DFT (PBEsol) predicts that N on O's site in alpha-Ga2O3 (space group R-3c) (charge +5, N relaxed off the site, like an interstitial beside a vacancy) (remark: its small supercell probably lowers the symmetry) has an interatomic distance from N to each of its 2 nearest O among the neighbours of N and of its original site of 1.28 angstrom, a N–O stretching force constant for the 2 nearest O atoms among the neighbors of N and of its initial site of 35.1 eV/Å², an interatomic distance from N to each of its 2 nearest Ga among the neighbours of N and of its original site of 2.85 angstrom, a N–Ga stretching force constant for the 2 nearest Ga atoms among the neighbors of N and of its initial site of 0.2 eV/Å², a N–Ga distance (3rd to 4th nearest Ga among the neighbors of N and of its initial site) of 3.22 angstrom and a N–Ga stretching force constant for the 3rd to 4th nearest Ga among the neighbors of N and of its initial site of 0.5 eV/Å².